Task: estimate the DFT-PBEsol result for CdGaSbTe [R3m].
Answer: volume per atom 31 Å³/atom